First-principles data

1. bare Al(111), C atom (in C2H5Zn; bonded to 2 H, C and Zn) of reacted ZnEt2 (split into C2H5Zn (on Al) and C2H5 (on Al)), coverage 0.91 per nm²: r2SCAN ΔSCF on r2SCAN+rVV10 geometries (remark: not checked against measurements; other products may be lower) core-level C 1s binding-energy shift (relative to C bonded to 2 H, C and Zn in gaseous ZnEt2, after adding the adsorbate-free surface's work function) -2.06 eV, initial-state part of the C 1s shift (relative to C bonded to 2 H, C and Zn in gaseous ZnEt2, after adding the adsorbate-free surface's work function) 0.19 eV, final-state (screening) part of the C 1s shift (relative to C bonded to 2 H, C and Zn in gaseous ZnEt2, after adding the adsorbate-free surface's work function) -2.25 eV